{"compound": "Si(CH3)(N(CH3)2) adsorbed on the W (110) facet", "method": "r2SCAN+rVV10//rev-vdW-DF2", "remark": "the same calculation in rev-vdW-DF2 missed its lab check", "formation energy (against CH4(g), SiH4(g), NH3(g) and H2(g)) [eV]": -0.54}
{"compound": "H_i near the Al2O3/InAs(001) interface with In termination", "system": "0.1 Å into the amorphous Al2O3 from interface 2, the lower cation-terminated (001) face of InAs against Al2O3, bonded to 1 O at charge +1, bonded to 1 O at charge -1, Fermi level at the VBM of InAs, against H2 molecules", "method": "HISS", "remark": "one site in one model; includes a wider rearrangement of the stack; the H stays a proton, with its electrons on the stack's own atoms; a charge may be bound only by the small cell; not checked against measurements", "formation energy (charge 0) [eV]": -0.41}
{"compound": "Pt(CH2)(CH3)2Cp adsorbed on Pt(111)", "method": "rev-vdW-DF2", "remark": "this method missed its lab check; an adsorbate's ring lies on the surface, and has nearly left its metal; some starts fell apart, so it may be short-lived", "formation energy (against Pt(s), CH4(g) and H2(g)) [eV]": 6.89}
{"compound": "N replacing O near the interface of a SiO2 overlayer on Si3N4", "system": "0.3 Å into the amorphous SiO2 from interface 2, at a site bonded to 2 Si, Fermi level at the VBM of amorphous Si3N4, against N2 molecules and O2 molecules", "method": "DFT-HSE06", "remark": "one site in one model; not checked against measurements", "formation energy (charge +1) [eV]": 6.45, "formation energy (charge 0) [eV]": 5.33, "formation energy (charge -1) [eV]": 5.77}